DFT results

## ordered Ta0.5Nb1.5Se (space group P4mm, tetragonal)
vdW-DF-cx results
density of states within about 0.2 eV of the Fermi energy: 0.601 states/eV per atom

## Zn2Al (space group I4/mmm, tetragonal)
vdW-DF3-opt2 results
density of states within about 0.2 eV of the Fermi energy: 0.269 states/eV per atom
mean carrier speed at the Fermi energy: 13.38 10⁵ m/s

## PbPtO4 (space group P2/m, monoclinic)
DFT-PBEsol results
density of states within about 0.2 eV of the Fermi energy: 0.053 states/eV per atom
isotropic shear modulus μ (Hill approximation): 60.13 GPa
aggregate Young's modulus Y (VRH): 158.3 GPa
Voigt-Reuss-Hill Poisson ratio ν_VRH: 0.316
polycrystalline longitudinal elastic wave velocity v_l: 4.617 km/s
transverse acoustic velocity v_T in polycrystalline form: 2.394 km/s

## Ge2Sn4SiC (space group Amm2), +1.6% uniaxial strain along [100]
MS0 results
density of states within about 0.2 eV of the Fermi energy: 0.176 states/eV per atom
energy difference ΔE with respect to the unstrained lattice: 1.470 meV atom⁻¹
longitudinal stress in uniaxial tension (+) or compression (−): 1.517 GPa

## La2CuSi (space group Pmm2, orthorhombic)
DFT (LDA) results
density of states within about 0.2 eV of the Fermi energy: 0.776 states/eV per atom
mean carrier speed at the Fermi energy: 2.486 10⁵ m/s

## InSn (space group C2/m)
TM results
density of states within about 0.2 eV of the Fermi energy: 0.459 states/eV per atom
mean carrier speed at the Fermi energy: 13.56 10⁵ m/s

## RhPdZn2 (space group P4/mmm, tetragonal)
DFT (r2SCAN) results
density of states within about 0.2 eV of the Fermi energy: 0.223 states/eV per atom
Drude plasma energy ħω_p averaged over directions: 5.575 eV
free-carrier plasma energy in the ab plane: 5.673 eV
c-axis Drude plasma frequency: 5.373 eV
⟨ρλ⟩ (orientational average): 14.68 10⁻¹⁶ Ω m²
ab-plane ρ × λ: 14.02 10⁻¹⁶ Ω m²

## ZnRuGa (space group Pmmm, orthorhombic)
DFT-PBEsol results
density of states within about 0.2 eV of the Fermi energy: 0.490 states/eV per atom
mean carrier speed at the Fermi energy: 5.890 10⁵ m/s
isotropic shear modulus μ (Hill approximation): 62.85 GPa
aggregate Young's modulus Y (VRH): 163.6 GPa
Drude plasma energy ħω_p averaged over directions: 5.952 eV
⟨ρλ⟩ (orientational average): 10.42 10⁻¹⁶ Ω m²

## Nb2In (space group I4/mmm, tetragonal)
DFT (LDA) results
density of states within about 0.2 eV of the Fermi energy: 0.894 states/eV per atom
mean carrier speed at the Fermi energy: 3.262 10⁵ m/s

## TiNiCuSi2 (space group I-4m2, tetragonal), in the ZrNiCuSi2 lattice
AM05 results
density of states within about 0.2 eV of the Fermi energy: 0.379 states/eV per atom

## Ca2LaSe3 (space group Immm, orthorhombic)
DFT-PBEsol results
density of states within about 0.2 eV of the Fermi energy: 0.333 states/eV per atom

## CrSnO2 (space group P63/mmc, hexagonal), biaxially strained by +1.5% in the (11-20) plane, cell otherwise fixed
DFT-PBEsol results
remark: doubtful: the average over energy may be far from the value at the Fermi level itself, and can even change the other way
density of states within about 0.2 eV of the Fermi energy: 0.172 states/eV per atom
spin polarisation of the electronic states near the Fermi level: 42.18 %